Simulation summary

Within AM05, In1 Sn2 Ti2 Tl1 [Pm] (remark: doubtful: it includes the strain energy of another functional's geometry) is found to have an alloy formation enthalpy from the Cmcm parent compounds TiInSn and TiTlSn of 38.30 meV/atom.